Mo2Zr2C3 [C2/m, no. 12] by PBEsol => volume 12.8 Å³/atom
MnZrAs [Pnma, no. 62], (210) slab, slab: large by learned potential, on a structure that it relaxed and DFT didn't => adsorption energy of C by a learned potential, on a structure that it relaxed and DFT didn't 2.07 eV, adsorption energy of CO by a learned potential, on a structure that it relaxed and DFT didn't -1.65 eV, adsorption energy of C less that of CO by a learned potential, on a structure that it relaxed and DFT didn't 3.72 eV